Calculations on bis(ethylcyclopentadienyl)ruthenium adsorbed on a full inhibitor layer of (tert-butyl)(dimethylamino)dimethylsilane (bound by SiMe2(tBu)(NMe2) + H* → SiC6H15* + C2H7N; 0.7 per nm²) on methylated amorphous SiO2 with 2.8 Si-CH3/nm² and 1.4 OH/nm² (model of SiOCH) (1.45 nm² periodic slab model) with transition-state theory on ωB97M-V//r2SCAN+rVV10 (remark: not checked against measurements; one patch of a glass that a learned potential made; the slab may have a lower form; with estimated vibrations) yield a Arrhenius activation energy of molecular desorption (250 °C) of 0.81 eV, a log10 of the rate constant of molecular desorption in s⁻¹ (150 °C) of 8.5, a log10 of the rate constant of molecular desorption in s⁻¹ (250 °C) of 10.4 and a log10 of the rate constant of molecular desorption in s⁻¹ (350 °C) of 11.6.